Computed values

P-3m1 MgI2(01-11) on Cmcm BaZnOS(010) | r2SCAN+rVV10 | work of separation 0.46 J/m2 | minimum distance across the interface d_min 2.47 Å | interfacial dipole energy 0.22 eV
AgCuS(010) (Cmcm) with a ZrSe3(001) (P21/m) overlayer | r2SCAN+rVV10 | work of separation 0.29 J/m2 | minimum distance across the interface d_min 3.45 Å | interfacial dipole energy -0.32 eV
MgGeAs2(101) (I-42d) with an AlB2(10-12) (P6/mmm) overlayer | r2SCAN+rVV10 (remark: this method failed a lab check: work of separation) | work of separation 1.51 J/m2
Fd-3m LaMg2(100) on P42/mnm IrO2(110) | r2SCAN+rVV10 | work of separation 4.62 J/m2 | minimum distance across the interface d_min 1.96 Å | contact potential difference Φ(LaMg2) − Φ(IrO2) -3.06 eV